First-principles data

Crystal & Symmetry & Theory & Magnetisation [T] \\
\hline
Li$_{2}$AgUCl$_{8}$ & P-1 & r2SCAN+U & 0.035 \\